| Crystal | Space group | System | Theory | Remark | Result |
|---|---|---|---|---|---|
| cubic OsAl | Pm-3m, No. 221 | freestanding 1.95-nm-thick (100)-oriented thin film, 13-atomic-layer slab, Al termination on both surfaces, 300 K, current ∥ [010] | PBEsol on rescaled r²SCAN geometries | not checked against measurements | ballistic conductance per unit width G/W 26.1 G₀/nm; conductance per unit cross-section in the ballistic limit 1.04 ×10¹⁵ S/m²; ballistic conductance per unit area relative to bulk 0.821; electrical conductivity normalized to the bulk value for the same constant relaxation time 0.737 |
| rhombohedral Pb2ZrTiO6 | R3m, No. 160 | silver on the zirconium site | r²SCAN | this charge state isn't settled | shortest Ag–O separation, defect charge -1 2.00 Å; off-center distance of the Ag dopant, charge state -1 0.16 Å |
| single Zr atom on unsupported 1H-phase WS2 monolayer with a pore left by removing one W and its full shell of six S | - | - | r²SCAN+rVV10 | not checked against measurements; the empty opening is metastable; leaving the opening costs more | penetration barrier through the sheet from the landing site 0.33 eV |
| rutile SnO2 | P4_2/mnm, No. 136 | niobium on the tin site neighboring aluminum on the tin site, charge +1, spin 1/2, about Cs symmetry, nucleus: Sn with 6 O at 2.03 to 2.25 Å, 2.25 Å from the atom with the most spin | r²SCAN on HSE06 geometries | the isotropic part lacks core polarization | a_iso(¹¹⁹Sn) 100 MHz; ¹¹⁹Sn dipolar hyperfine coupling T (A∥ = a_iso + 2T) 5.34 MHz |
| N(CH3)4⁺-assisted Si–N cleavage by aqueous OH⁻ in the Si(CH3)(NH2)2-NHSiH3 model of SiCN | - | 3 more waters included explicitly, 1 mol dm⁻³ etchant with its components already associated, proceeds associatively | PBE0-D3(BJ)/SMD//B3LYP-D4 | this method missed its lab check | Gibbs free energy of the reactant complex relative to the separated reactants at 25 °C 19.1 kJ/mol; G(TS1) − G(separated reactants) for Si–O formation at 25 °C 71.5 kJ/mol; Gibbs energy of the addition intermediate at 25 °C measured from the isolated reactants 47.2 kJ/mol; relative Gibbs energy of TS2 (Si-N cleavage and H transfer, 25 °C, separated reactants = 0) 63.3 kJ/mol; relative free energy of the product complex (PC) at 25 °C, with the sum of the isolated reactants set to zero -21.8 kJ/mol |
| gaseous RhF3 | - | 10 Pa in 100 Pa of N2 | unimolecular rate theory on CCSD(T)//PBE0-D3(BJ) | the same calculation in ωB97M-V missed its lab check on main-group rates; the program warned about an electronic state | lg(k_upper / s⁻¹) at 100 °C, one-step unimolecular decomposition, sum over channels -20.2; lg(k_upper / s⁻¹) at 200 °C, one-step unimolecular decomposition, sum over channels -13.5; lg(k_upper / s⁻¹) at 300 °C, one-step unimolecular decomposition, sum over channels -9.2; lg(k_upper / s⁻¹) at 400 °C, one-step unimolecular decomposition, sum over channels -6.3; temperature at which the upper bound on the total single-step unimolecular decomposition rate constant reaches 0.01 s⁻¹ 635 °C |
| wurtzite ZnO | P6_3mc, No. 186 | phosphorus on the oxygen site, net spin moment: 0 μB for charge +1, 1 μB for charge 0 | HSE | one charge is never the lowest (negative U) | mass-weighted displacement ΔQ between charge states +1 and 0 8.64 amu^½ Å; largest atomic displacement between the +1 and 0 charge states 0.95 Å |
| m-ZrO2 | - | nitrogen on the oxygen site, O site surrounded by 3 Zr atoms averaging 2.09 Å away, m_tot(q = 0) = 1 μB, m_tot(q = -1) = 0 μB, q = -1 not in its ground-state configuration | r²SCAN | one charge is never the lowest (negative U); the host also self-traps holes; such energies were too low in their lab check | Eem^vert (h⁺ capture, initial q = -1) 0.33 eV; vertical absorption energy for exciting a valence band electron to the defect at charge 0 2.39 eV |
| amorphous In2O3 | - | reaction In-O + NH3 → In-NH2 + H-O of one molecule with one In-O bond, at one 2.16 Å bond picked as typical, with the attacked In bonded to 6 O, and the leaving O to 4 In at angles of 100°, 110° and 127° to the bond | r²SCAN on r²SCAN+rVV10 geometries | barely checked against measurements; a learned potential made the glass; other bonds change too; probably about 0.2 eV too low, to judge by coupled cluster on molecules; the search is unsure in glasses with a metal; includes the molecule's move from another atom, where it may react more easily | ETS − E(lowest state of the molecule beside the bond) 0.48 eV |
| W_Al substitutional defect at the coincidence-site interface of RuAl(110) and cubic (3C) SiC(111) with Si termination | - | substitution at the most open Al site, coverage one solute per 1.64 nm², 13 and 20 surface cells matched, relative rotation 16.1°, SiC strained 0.8% and -1.3% | r²SCAN | not checked against measurements; an idealized interface, with no sites tried inside the SiC; the host has moments that may be an artifact | segregation energy relative to a substitutional site in bulk RuAl (negative = favorable segregation) 0.84 eV |
| amorphous organosilica (SiCOH) with a quarter of its siloxane linkages replaced by Si-CH2-Si (represented by Si32C16O48H32) | - | reaction Si-C + H2S → Si-SH + H-C of one molecule with one Si-C bond, scissile bond of 1.87 Å chosen to give a low-energy transition structure, attacked Si center bearing 2 O and 2 C, departing C bearing 2 H and 2 Si, angled 109°, 110° and 111° from that bond | r²SCAN on r²SCAN+rVV10 geometries | the same calculation in r2SCAN+rVV10 missed its lab check on reaction energies; the glass is a bond-switching model | energy of the product minus that of the free molecule plus the empty glass 0.62 eV |
| β-Si3N4(0001) with surface densities of 6.0 nm⁻² for NH2 and 6.0 nm⁻² for NH | - | band of the twist of CH2 bonded to C and Ru (mixed with the rock of CH2 bonded to C and Ru; the lower in wavenumber of 2 such; one mode per cell) at the reacting site after the step Ru(dmbd)(CO)3 → Ru(dmbd)(CO)2* + CO (dmbd = 2,3-dimethylbutadiene), A_cell = 1.5 nm² | rev-vdW-DF2 | such values missed their lab check in r2SCAN+rVV10; the product may have lower forms | band position (harmonic approximation) 754 1/cm |
| amorphous In-Ga-Zn-O (In:Ga:Zn = 1:2:1) | - | O atom (neighbours Zn at 1.91 Å (which has 4 O), Ga at 1.94 Å (4 O), Zn at 2.14 Å (5 O), In at 2.15 Å (6 O); 3.27 Å from the defect) at an O vacancy with two H 2.4 and 2.7 Å away (charge +1; as H2; the missing O was bonded to 1 In, 1 Ga and 1 Zn; the metals nearest to the vacant site are Ga at 2.0 Å, Zn at 2.0 Å, In at 2.9 Å, Ga at 3.1 Å and Ga at 3.2 Å) | HSE06 on r²SCAN geometries | a learned potential made the glass; this form is never the stable one in HSE06 | spin-up minus spin-down s-electron count in the atomic PAW sphere 0.003 electrons; p spin population ρp inside the atom's PAW sphere 0.037 electrons |
| the reactant complex of the gas-phase protolysis Hf(N(CH3)2)4 + H2O2 → Hf(N(CH3)2)3(OOH) + HN(CH3)2 | - | singlet | ωB97X-D3(BJ) | - | entropy minus the summed entropies of the isolated reactants, all at 1 bar and 298 K -170.7 J/(mol K); Hirshfeld partial charge summed over the first reactant's atoms -0.01 e |
| wurtzite AlN co-doped with Be (4.17% of cation sites) and Ti (4.17% of cation sites) | - | cell relaxed to zero stress, single Al44Be2Ti2N48 SQS, all units switched together via the layered hexagonal phase | GGA-PBEsol | not checked against measurements | switching barrier Eb 164.2 meV per formula unit; energy of the switched state relative to the initial state, with the dopant sites unchanged -0.2 meV per formula unit; spontaneous polarization Ps (half the switched charge along c) 133.0 μC/cm² |
| CeCl2(OH)(H2O)4⁺ (aq) | - | heptacoordinate PBP geometry, S = 0 | B3LYP-D4/C-PCM with no outer waters | - | highest normal-mode frequency (harmonic) 3826 1/cm |
| O diffusion along the Σ11 (113)[1-10] symmetric tilt grain boundary in fcc Al | - | - | r²SCAN | this method missed its lab check | segregation energy from the energetically most favorable site in bulk aluminum (negative if exothermic) -0.11 eV |
| amorphous indium zinc oxide with an atomic In:Zn ratio of 5:1 | - | O atom (neighbours In at 2.03 Å (which has 5 O), In at 2.06 Å (5 O), In at 2.12 Å (5 O)), no defects, quench #5, broadening = 1 eV, energy calibrated to expt. ZnO peak | r²SCAN with a full core hole | not checked against measurements; a learned potential made the glass | O K-edge XANES peak height (absolute cross section, peak 1 of 2) 1.06 Mb; cross section at the 2nd of 2 maxima in the O K-edge NEXAFS 0.76 Mb |
| amorphous indium zinc oxide with an atomic In:Zn ratio of 1:2 | - | O atom (neighbours Zn at 1.87 Å (which has 3 O), Zn at 1.99 Å (4 O), Zn at 2.00 Å (4 O), Zn at 2.03 Å (4 O); 2.8 Å from the defect) at an O vacancy (charge +2; the missing O was bonded to 1 In and 3 Zn; nearest metals Zn at 1.6 Å, Zn at 2.2 Å, Zn at 2.2 Å, In at 3.2 Å and In at 3.3 Å) | r²SCAN with a full core hole | such values missed their lab check; a learned potential made the glass; includes a lasting rearrangement of the glass | O K-edge XAS onset shift vs. the same atom in the defect-free structure -0.09 eV; O K-edge NEXAFS centroid shift referenced to the same atom without the defect 0.02 eV |
| CH3N(CH3)CH2C(CH3)O on the Al/Cu-terminated η2-CuAl(001) surface, with a the longest and b the shortest cell axis | - | - | detailed balance with unit sticking on optB88-vdW//rev-vdW-DF2 | the same calculation in rev-vdW-DF2 missed its lab check on binding energies | log10 of the desorption rate constant in s⁻¹ at 200 °C -10.8; log10 of the desorption rate constant in s⁻¹ at 300 °C -5.3; log10 of the desorption rate constant in s⁻¹ at 400 °C -1.6 |
| partially Cl-exchanged GaN(10-10) (2.0 OH per nm² replaced by Cl), originally with one OH on each top Ga and one H on each top N | - | reaction OH(surface) + 1/2 Cl2(g) → Cl(surface) + 1/2 O2(g) + 1/2 H2(g), A = 0.99 nm² per surface cell | r²SCAN+rVV10 | not checked against measurements | ΔEr averaged over coverage from 0 to this value 0.97 eV |
| Al on Zr's site near the interface of amorphous ZrO2 on amorphous Al2O3 | - | 4.7 Å into the amorphous ZrO2 from interface 1, at a site bonded to 6 O, Fermi level at the VBM of amorphous ZrO2, against fcc Al and hcp Zr | HISS | one site in one model; not converged with the cell's size; a hybrid's energy for a metal is a doubtful reference; not checked against measurements | E_f (q = +1) 2.87 eV |
| reaction Al(CH3CH(CH2)CH3)2(Me-amd)* → Al(CH3CH(CH2)CH3)2* + Me-amd* on Al/Cu-terminated θ-CuAl2(101) | - | Me-amd: N,N'-dimethylacetamidinate | harmonic transition-state theory on RPBE//rev-vdW-DF2 | the reactant is unbound in this method, so this means little | log10 of the forward rate coefficient in s⁻¹ at 200 °C 10.9; log10 of the forward rate coefficient in s⁻¹ at 300 °C 11.4; log10 of the forward rate coefficient in s⁻¹ at 400 °C 11.8 |
| amorphous SiO2 with 1.4 free OH per nm² | - | ligand transfer O* + GeF4 → O-GeF3* + F*, which hands F to a top Si atom (originally bonded to 4 O), 1.45 nm² cell | RPBE//r²SCAN+rVV10 | not checked against measurements; a higher saddle may lie on the way; one patch of a glass that a learned potential made; the saddle covers only a later part of the step; the saddle covers only part of the step; the site is in a strained three-membered ring; the surface is metastable, as it has a lower form | reverse activation barrier, Ea,rev 2.09 eV |